First-principles data

HSE run on TiMo5Al2 [P-4m2] finished: DOS within ~0.4 eV of E_F = 0.418 states/eV per atom